At the r²SCAN+D4 level, monoclinic HgV2O6 in C2/m shows a G of 34.2 GPa and an E-modulus of 88.1 GPa.